Task: estimate the DFT-PBE result for Ge4SSe3 (Cm) (remark: doubtful: it includes the strain energy of another functional's geometry).
Answer: formation energy per atom -0.24 eV per atom

Q: What does PBE+D3(BJ) give for Hf3V2Se8Te2 (#156)?
A: The formation energy per atom is -0.92 eV per atom.

Task: estimate the rSCAN result for Ag2SnCl6 (#128) (remark: doubtful: it includes the strain energy of another functional's geometry).
Answer: formation energy per atom -0.87 eV per atom

Q: What does DFT (LDA) give for HfZr3O8 (#115)?
A: The formation energy per atom is -3.81 eV per atom.

Q: What does DFT-PBEsol give for MgZnO2 (#156) (remark: doubtful: it includes the strain energy of another functional's geometry)?
A: The formation energy per atom is -2.05 eV per atom.

Q: What does WC give for YReRu2Si2 (#65) (remark: doubtful: it includes the strain energy of another functional's geometry)?
A: The formation energy per atom is -0.52 eV per atom.

Task: estimate the revTPSS result for Pd3NiGeSi3 (#6) (remark: doubtful: it includes the strain energy of another functional's geometry).
Answer: formation energy per atom -0.54 eV per atom

Task: estimate the TPSS result for TiSiO4 (#65).
Answer: formation energy per atom -2.85 eV per atom

Task: estimate the DFT-PBE result for Co7P5Sb2 (#36).
Answer: formation energy per atom -0.40 eV per atom

Q: What does DFT-PBEsol give for inverse Heusler Mn2CoSi (#216) (remark: doubtful: it includes the strain energy of another functional's geometry)?
A: The formation energy per atom is -0.39 eV per atom.

Q: What does DFT (LDA) give for Mn2Sb2Te5 (#164) (remark: doubtful: it includes the strain energy of another functional's geometry)?
A: The formation energy per atom is -0.02 eV per atom.

Q: What does WC give for LuNbO4 (#115) (remark: doubtful: it includes the strain energy of another functional's geometry)?
A: The formation energy per atom is -3.12 eV per atom.

Task: estimate the DFT-PBEsol result for TlPbI2Br (P21/m).
Answer: formation energy per atom -0.77 eV per atom

Task: estimate the DFT-PBE result for HfGe2SiO8 (C2/m) (remark: doubtful: it includes the strain energy of another functional's geometry).
Answer: formation energy per atom -2.25 eV per atom

Task: estimate the DFT-PBEsol result for cubic perovskite BaRuO3 (remark: doubtful).
Answer: formation energy per atom -1.90 eV per atom

Q: What does DFT-PBEsol give for MgCdZnO3 (P1) (P1 order with 53% unlike pairs)?
A: The formation energy per atom is -1.71 eV per atom.

Task: estimate the PET-OMAD-S (machine-learned potential) result for Nb2CP MAX phase.
Answer: formation energy per atom -0.88 eV per atom

Task: estimate the PBE+U result for CaCr2P2O10 (#70).
Answer: formation energy per atom -2.61 eV per atom

In the lab, MgTi2O5 (Cmcm) shows a formation enthalpy of -2509.3 kJ/mol (298 K, solution calorimetry).
Task: estimate the revPBE result for MgTi2O5 (#36) (remark: doubtful: it includes the strain energy of another functional's geometry).
Answer: formation energy per atom -2.81 eV per atom

Task: estimate the PET-MAD-S 1.6 (machine-learned potential) result for AlGa3P4 (#215).
Answer: formation energy per atom -0.57 eV per atom

Q: What does DFT-r2SCAN give for OsFe2Pt (#123) (remark: doubtful: it includes the strain energy of another functional's geometry)?
A: The formation energy per atom is -0.01 eV per atom.

Q: What does WC give for AuAg2Sn3 (#65)?
A: The formation energy per atom is 0.02 eV per atom.

Task: estimate the SevenNet-0 (machine-learned potential) result for Au2ScGaO4 (#164).
Answer: formation energy per atom -1.71 eV per atom

Q: What does rev-vdW-DF2 give for GeSc2Te4 (R3m) (remark: doubtful: it includes the strain energy of another functional's geometry)?
A: The formation energy per atom is -0.87 eV per atom.

Q: What does DFT-PBEsol give for Ta2Br (#12)?
A: The formation energy per atom is 0.08 eV per atom.

Q: What does MACE-MPA-0 (machine-learned potential) give for La7Co3 (P63mc)?
A: The formation energy per atom is -0.13 eV per atom.

Q: What does DFT-PBEsol give for Ca2ScNbO6 (#87)?
A: The formation energy per atom is -3.22 eV per atom.

Task: estimate the DFT-PBE result for ZrTi3S8 (#65).
Answer: formation energy per atom -1.24 eV per atom

Task: estimate the DFT-PBEsol result for TiTaRuCo (P4mm) (remark: doubtful: it includes the strain energy of another functional's geometry).
Answer: formation energy per atom -0.38 eV per atom

Q: What does MACE-MPA-0 (machine-learned potential) give for NiRu2 (#139)?
A: The formation energy per atom is 0.14 eV per atom.

Task: estimate the DFT (LDA) result for Ti3Mo3C2N4 (P-3m1) (remark: doubtful: it includes the strain energy of another functional's geometry).
Answer: formation energy per atom -0.87 eV per atom

Q: What does DFT-PBEsol give for Mg3ZnSe4 (#12)?
A: The formation energy per atom is -1.04 eV per atom.